Calculated properties

At the HSE06 on r2SCAN geometries level, crystalline germanium (Fd-3m) doped to 1.4×10²¹ cm⁻³ with substitutional lead (3.12 atomic percent) (periodic dopants in the neutral charge state, undoped r2SCAN lattice vectors, spin-orbit effects omitted, bottom of the conduction band taken at L) (remark: not checked against measurements; the band edge that is followed isn't the host's outermost in this method) shows a calculated bandgap of the undoped material of 0.733 eV.
At the LAK on r2SCAN geometries level, In2O3 (Ia-3) with F on 2.08% of the O sites (9.5×10²⁰ cm⁻³) (periodic array of neutral dopants, at the undoped r2SCAN lattice, no spin-orbit coupling) (remark: not checked against measurements) shows a calculated bandgap of the undoped material of 1.913 eV.
According to HSE06 on r2SCAN geometries, C-substituted Si3Ge (P-4m2, 2.08% of Si atoms replaced, dopant density 7.5×10²⁰ cm⁻³) (ordered alloy, periodic array of neutral dopants, site beside 4 Si, at the undoped r2SCAN lattice, site symmetry -42m, no spin-orbit coupling) (remark: not checked against measurements) has a calculated bandgap of the undoped material of 0.907 eV.
According to TASK on r2SCAN geometries, Ga-site-doped GaAs (F-43m) with 3.4×10²⁰ Sn atoms per cm³ (1.56% of that sublattice) (neutral dopants arranged periodically, fixed undoped r2SCAN cell, without spin-orbit interaction) (remark: not checked against measurements) has a calculated bandgap of the undoped material of 1.543 eV.
At the LAK on r2SCAN geometries level, InGaZnO4:Ge (R3m, 11.1% substitution on the Ga site, [Ge] = 1.4×10²¹ cm⁻³) (host crystal with unmixed Ga and Zn layers at its undoped r2SCAN lattice constants, regularly spaced neutral dopants, without spin-orbit effects) (remark: not checked against measurements) shows a calculated bandgap of the undoped material of 1.981 eV.
At the HSE06 on r2SCAN geometries level, In2O3 (Ia-3) with Ti on 3.12% of the In sites (9.5×10²⁰ cm⁻³) (periodic array of neutral dopants, site beside 6 O, at the undoped r2SCAN lattice, site symmetry 2, no spin-orbit coupling) (remark: not checked against measurements) shows a calculated bandgap of the undoped material of 2.587 eV.
At the r2SCAN on r2SCAN+rVV10 geometries level, 2H-MoSe2 (P63/mmc) with As on 6.25% of the Se sites (2.0×10²¹ cm⁻³) (bulk layered crystal, periodic array of neutral dopants, at the undoped r2SCAN+rVV10 lattice, no spin-orbit coupling) (remark: not checked against measurements) shows a calculated bandgap of the undoped material of 0.998 eV.
According to r2SCAN, SiGe (F-43m) with Sn on 0.926% of the Ge sites (2.2×10²⁰ cm⁻³) (ordered alloy, periodic array of neutral dopants, at the undoped r2SCAN lattice, no spin-orbit coupling) (remark: not checked against measurements) has a calculated bandgap of the undoped material of 0.774 eV and a calculated occupied–unoccupied gap of the doped cell on the sampled k-grid of 0.763 eV.
According to r2SCAN, InGaZnO4:Ti (R3m, 11.1% substitution on the Zn site, [Ti] = 1.4×10²¹ cm⁻³) (host crystal with unmixed Ga and Zn layers at its undoped r2SCAN lattice constants, regularly spaced neutral dopants, without spin-orbit effects) (remark: not checked against measurements) has a calculated bandgap of the undoped material of 1.749 eV.
According to r2SCAN, ZnO (space group P6_3mc) doped with 8.8×10²⁰ cm⁻³ of Si replacing 2.08% of the Zn atoms (neutral dopants arranged periodically, fixed undoped r2SCAN cell, without spin-orbit interaction) (remark: not checked against measurements) has a calculated bandgap of the undoped material of 1.232 eV.
According to HSE06 on r2SCAN geometries, Se-substituted SnO2 (P42/mnm, O-site dopant fraction x = 2.08%, N_Se = 1.1×10²¹ cm⁻³) (periodic array of neutral dopants, at the undoped r2SCAN lattice, site symmetry m, no spin-orbit coupling) (remark: not checked against measurements) has a calculated bandgap of the undoped material of 2.828 eV.
At the HSE06 on r2SCAN geometries level, Ge (Fd-3m) with Tl on 3.12% of the Ge sites (1.4×10²¹ cm⁻³) (periodic array of neutral dopants, at the undoped r2SCAN lattice, no spin-orbit coupling, conduction band edge taken at L) (remark: not checked against measurements; the band edge that is followed isn't the host's outermost in this method) shows a calculated bandgap of the undoped material of 0.733 eV.
According to LAK on r2SCAN geometries, As-site-doped GaAs (F-43m) with 8.1×10²⁰ Ge atoms per cm³ (3.7% of that sublattice) (neutral dopants arranged periodically, fixed undoped r2SCAN cell, without spin-orbit interaction) (remark: not checked against measurements) has a calculated bandgap of the undoped material of 1.412 eV.
At the LAK on r2SCAN geometries level, InGaZnO4 (R3m) with Ta on 11.1% of the In sites (1.4×10²¹ cm⁻³) (crystal with Ga and Zn in separate layers, periodic array of neutral dopants, at the undoped r2SCAN lattice, no spin-orbit coupling) (remark: not checked against measurements) shows a calculated bandgap of the undoped material of 1.981 eV.
At the TASK on r2SCAN geometries level, Ga-site-doped GaAs (F-43m) with 6.9×10²⁰ Ge atoms per cm³ (3.12% of that sublattice) (neutral dopants arranged periodically, fixed undoped r2SCAN cell, without spin-orbit interaction) (remark: not checked against measurements) shows a calculated bandgap of the undoped material of 1.550 eV.
According to LAK on r2SCAN geometries, C-doped InAs (F-43m, 6.25% of As sites substituted, 1.1×10²¹ cm⁻³) (ordered neutral dopants, r2SCAN+rVV10 lattice parameters of the pristine host, spin-orbit coupling neglected) (remark: not checked against measurements) has a calculated bandgap of the undoped material of 0.594 eV.